Simulation summary

Compound & Symmetry & Case & Theory & Work function φ [eV] \\
\hline
FeCo2Pt & P4mm & (110) surface, 7.4 Å film & MVS & 4.73 \\